{"compound": "triclinic Pb₇Fe₇F₃₄ (lead iron fluoride)", "space_group": "P1̄", "method": "r²SCAN+U", "nearest-neighbour bond length d(Fe–F) [Å]": 1.89, "nearest-neighbour bond length d(Pb–F) [Å]": 2.42}